Calculated properties

We ran DFT-PBEsol on ordered HfZr0.5Ti0.5N (Amm2, orthorhombic) (remark: without LO-TO splitting) and found that its ω_max(Γ) is 584 cm^-1. We ran SevenNet-0 (machine-learned potential) on SrIrCoSi2 (I-4m2) (remark: without LO-TO splitting) and found that its ω_max(Γ) is 364 cm^-1. When iron diindium tetraselenide (I-42m, tetragonal) is calculated with PET-OMat-S (machine-learned potential) (remark: without LO-TO splitting), the ω_max(Γ) is 233 cm^-1. When Ti3MoC3N (R3m, rhombohedral) is calculated with PET-OMat-S (machine-learned potential) (remark: without LO-TO splitting), the ω_max(Γ) is 686 cm^-1. We ran DFT-PBEsol on NiCuZnAl (P4mm, tetragonal) (remark: without LO-TO splitting) and found that its ω_max(Γ) is 320 cm^-1. When Ti3Pd2 (P4/mmm, tetragonal) is calculated with DFT-PBEsol (remark: without LO-TO splitting), the ω_max(Γ) is 270 cm^-1. We ran DFT-PBEsol on InAlBP3 (P3m1) (remark: without LO-TO splitting) and found that its ω_max(Γ) is 705 cm^-1. We ran DFT-PBEsol on ScTiN (Pnma, orthorhombic) (remark: without LO-TO splitting) and found that its ω_max(Γ) is 591 cm^-1. When IrCoCuAl (F-43m, cubic) is calculated with SevenNet-0 (machine-learned potential) (remark: without LO-TO splitting), the ω_max(Γ) is 290 cm^-1. We ran DFT-PBEsol on PtAgCu2 (I4/mmm) (remark: without LO-TO splitting) and found that its ω_max(Γ) is 227 cm^-1. We ran MACE-MPA-0 (machine-learned potential) on TiNb2B2 (P4/mbm, tetragonal) (remark: without LO-TO splitting) and found that its ω_max(Γ) is 676 cm^-1. We ran DFT-PBEsol on Pt4Pd3Sb (I4/mmm) (remark: without LO-TO splitting) and found that its ω_max(Γ) is 205 cm^-1. When TiZnBi (I4/mmm, tetragonal) is calculated with PET-OMat-S (machine-learned potential) (remark: without LO-TO splitting), the ω_max(Γ) is 234 cm^-1. When BaAg2Al2 (I4/mmm, tetragonal) is calculated with DFT-PBEsol (remark: without LO-TO splitting), the ω_max(Γ) is 229 cm^-1. We ran MACE-MPA-0 (machine-learned potential) on LaPd4In2 (I4/mmm, tetragonal) (remark: without LO-TO splitting) and found that its ω_max(Γ) is 204 cm^-1. When Co2Pd3Ni (P3m1) is calculated with PET-OMat-S (machine-learned potential) (remark: without LO-TO splitting), the ω_max(Γ) is 287 cm^-1. When Rh3Zn2Sb (P-3m1, trigonal) is calculated with PET-OMAD-S (machine-learned potential) (remark: without LO-TO splitting), the ω_max(Γ) is 204 cm^-1. We ran DFT-PBEsol on TiRh4Al5 (P4/mmm, tetragonal) (remark: without LO-TO splitting) and found that its ω_max(Γ) is 409 cm^-1. When Pd7SnGe2 (I4/mmm, tetragonal) is calculated with DFT-PBEsol (remark: without LO-TO splitting), the ω_max(Γ) is 245 cm^-1. We ran SevenNet-0 (machine-learned potential) on Hf2RuGe2 (P4/mbm, tetragonal) (remark: without LO-TO splitting) and found that its ω_max(Γ) is 252 cm^-1. We ran DFT (r2SCAN) on Ca2Pd6Si (R-3m, rhombohedral) (remark: without LO-TO splitting) and found that its ω_max(Γ) is 431 cm^-1. When La3Pd2CuAl3 (P-62m) is calculated with DFT-PBEsol (remark: without LO-TO splitting), the ω_max(Γ) is 283 cm^-1. When Ga2S2Te (Cc, monoclinic) is calculated with PET-OMAD-S+D3(BJ) (machine-learned potential) (remark: without LO-TO splitting), the ω_max(Γ) is 378 cm^-1. When CaPdNiP2 (I-4m2) is calculated with MACE-MPA-0 (machine-learned potential) (remark: without LO-TO splitting), the ω_max(Γ) is 370 cm^-1. We ran SevenNet-l3i5 (machine-learned potential) on Pb2TaRuO6 (R-3, rhombohedral) (remark: without LO-TO splitting) and found that its ω_max(Γ) is 790 cm^-1. When Ba4AuAg2 (C2/m) is calculated with DFT-PBEsol (remark: without LO-TO splitting), the ω_max(Γ) is 108 cm^-1. When TeAsI (P21/m, monoclinic) is calculated with MACE-MPA-0+D3(BJ) (machine-learned potential) (remark: without LO-TO splitting), the ω_max(Γ) is 220 cm^-1. When La3NTeSe (P21/m, monoclinic) is calculated with PET-OMAD-S (machine-learned potential) (remark: without LO-TO splitting), the ω_max(Γ) is 520 cm^-1. When NiAu4Sn10 (R-3m, rhombohedral) is calculated with MACE-MPA-0 (machine-learned potential) (remark: without LO-TO splitting), the ω_max(Γ) is 168 cm^-1. When SrPdIn (P-62m) is calculated with DFT-PBEsol (remark: without LO-TO splitting), the ω_max(Γ) is 146 cm^-1. When Sc6Si2C (Fm-3m) is calculated with PET-MAD-S 1.6 (machine-learned potential) (remark: without LO-TO splitting), the ω_max(Γ) is 583 cm^-1. We ran DFT (r2SCAN) on CrMnCoSi (F-43m, cubic) (remark: doubtful; without LO-TO splitting) and found that its ω_max(Γ) is 333 cm^-1.